First-principles data

β-Ga2O3 in C2/m, F on O's site next to Li on Ga's site, charge +2, spin 3/2, on the Ga site with 4 O at a mean 1.84 Å and the O site with 4 Ga at a mean 2.01 Å, about Cs symmetry, nucleus: F with 1 Li at 1.79 Å and 1 Ga at 2.10 Å, part of the defect, 3.24 Å from the atom with the most spin by r2SCAN on HSE06 geometries (remark: the ground state is unsure; in a test radical the isotropic part was over 25% off the all-electron value) => isotropic ¹⁹F hyperfine coupling constant -5.07 MHz, anisotropic ¹⁹F hyperfine constant b (A∥ = a + 2b) 2.05 MHz
hafnium silicate (HfSiO4) in No. 141, F_O-Ti_Hf, charge 0, spin 1/2, about Cs symmetry, nucleus: F with 1 Si at 1.65 Å and 1 Hf at 2.23 Å, part of the defect, 2.77 Å from the atom with the most spin by r2SCAN on HSE06 geometries (remark: in a test radical the isotropic part was over 25% off the all-electron value) => isotropic ¹⁹F hyperfine coupling constant 128 MHz, anisotropic ¹⁹F hyperfine constant b (A∥ = a + 2b) 16.4 MHz